* tetragonal Eu3In2O5F2 (space group I4/mmm): DFT (r2SCAN) formation enthalpy -2.71 eV/atom
* cubic FeRhNi2 (space group Fm-3m): DFT (LDA) (remark: doubtful: a missing or small moment may come from starting with too little spin, or none) formation enthalpy 0.23 eV/atom
* hexagonal In2SeS (space group P-6m2): r2SCAN+D3(BJ) formation enthalpy -0.70 eV/atom
* trigonal W4SeTe7 (space group P3m1): rVV10 formation enthalpy -0.02 eV/atom
* hexagonal Sr2YCo13B2 (space group P6/mmm): DFT (PBE) formation enthalpy -0.02 eV/atom
* monoclinic Pt2S2SeTe (space group Cm): PBE+D3(BJ) formation enthalpy -0.39 eV/atom
* orthorhombic Mo2VReS8 (space group Pmm2): DFT (LDA) formation enthalpy -1.05 eV/atom
* hexagonal WMoSe2Te2 (space group P-6m2): optB88-vdW formation enthalpy -0.28 eV/atom
* hexagonal TaTiC2 (space group P-6m2): revTPSS (remark: doubtful: it includes the strain energy of another functional's geometry) formation enthalpy -0.20 eV/atom
* trigonal HfZrS3Se (space group P3m1): DFT (LDA) (remark: doubtful: it includes the strain energy of another functional's geometry) formation enthalpy -1.61 eV/atom
* Sc2Ag5Al (space group R-3m): PET-OMat-S (machine-learned potential) formation enthalpy -0.26 eV/atom
* tetragonal Ba2CdSnH8 (space group P4mm): PET-OMat-S (machine-learned potential) (remark: doubtful: it includes the strain energy of another functional's geometry) formation enthalpy -0.12 eV/atom
* Ta3Nb3V2N8 (space group P3m1): DFT (PBEsol) formation enthalpy -1.33 eV/atom
* monoclinic IrPtGeSi (space group Pm): DFT (PBE) formation enthalpy -0.57 eV/atom
* tetragonal Sn2NbTiO6 (space group I4mm): SevenNet-0 (machine-learned potential) (remark: doubtful: it relaxed to a cell whose proportions differ from the given one's by over 8%) formation enthalpy -2.15 eV/atom
* cubic Cd2AuAg (space group Fm-3m): DFT (r2SCAN) formation enthalpy -0.16 eV/atom